Compound & Symmetry & Method & Result \\
\hline
α-Na3PS4 & - & r2SCAN meta-GGA & effective mass of conduction electrons within the a–b plane 0.66 m0; me*[001] 0.63 m0 \\
double perovskite NaLa2TaO6 & - & r2SCAN meta-GGA & electron effective mass along b 1.9 m0; electron effective mass along an axis tilted 23 degrees from [101] 4.4 m0; electron effective mass along an axis tilted 12 degrees from [10−1] 11 m0 \\
ZnBeS2 & I-42d & r2SCAN meta-GGA & effective mass of conduction electrons within the a–b plane 0.33 m0; me*[001] 0.80 m0 \\
KHfS2F & P21/m & r2SCAN meta-GGA & electron effective mass along b 0.28 m0; me*[001] 3.2 m0 \\
RbAgSe & P-6m2 & r2SCAN+rVV10 & effective mass of conduction electrons within the a–b plane 0.076 m0; me*[001] 0.43 m0 \\
C12H21ClN2O & P-1 & r2SCAN+rVV10 & electron effective mass along an axis tilted 22 degrees from [1−11] 6.4 m0; electron effective mass along an axis tilted 19 degrees from [1−1−1] 19 m0 \\
C12H10N4O6 & C2/c & r2SCAN+rVV10 & electron eff. mass (13° off the (100) normal) 3.4 m0; electron effective mass along b 10 m0; electron m* at 13° relative to the c axis 11 m0 \\
BiBO3 & R3m & r2SCAN meta-GGA & effective mass of conduction electrons within the a–b plane 0.48 m0; me*[001] 0.68 m0 \\
LiC4PN4F2 & Pbcm & r2SCAN meta-GGA & electron effective mass along b 2.6 m0; me*[001] 4.5 m0; electron effective mass along [100] 5.4 m0 \\
jadeite (NaAlSi2O6) & C2/c & r2SCAN meta-GGA & electron effective mass along b 0.44 m0; electron m* at 35° relative to the c axis 0.45 m0; electron eff. mass (35° off the (100) normal) 0.45 m0 \\
FrK3H4 & I4/mmm & r2SCAN+rVV10 & effective mass of conduction electrons within the a–b plane 0.54 m0; me*[001] 0.52 m0 \\
SbAsTe3 & Pnma & r2SCAN+rVV10 & electron effective mass along b 0.088 m0; electron effective mass along [100] 0.23 m0; me*[001] 9.8 m0 \\